Simulation summary

1. CrTa3N6 (P-1): r²SCAN volumetric mass density 9.38 g cm⁻³, crystal binding energy relative to isolated atoms 6.76 eV atom⁻¹
2. Co3Si (Cmcm): r²SCAN volumetric mass density 8.11 g cm⁻³, energy above the convex hull of competing phases 11 meV atom⁻¹, crystal binding energy relative to isolated atoms 4.94 eV atom⁻¹, electronic DOS g(EF) 0.47 per eV per atom
3. MgNi5As4 (Pmmn): r²SCAN+rVV10 mean atomic volume 14.1 Å³/atom
4. NiSc2SbO6 (R3): r²SCAN+U+rVV10 volumetric mass density 4.97 g cm⁻³
5. ZrMoO5 (P-1): r²SCAN+rVV10 computed smallest direct gap 2.24 eV
6. SrPrFe2O5F (Imm2): r²SCAN (remark: 4f moments left out) net magnetization 0.00 μ_B/atom
7. AlTiN (P4/nmm): r²SCAN volumetric mass density 4.17 g cm⁻³, energy above the convex hull of competing phases 302 meV atom⁻¹, crystal binding energy relative to isolated atoms 5.46 eV atom⁻¹, electronic DOS g(EF) 0.40 per eV per atom
8. V6Fe12Ga5Ge (Cmmm), (100) surface plane: r²SCAN vacuum work function 4.01 eV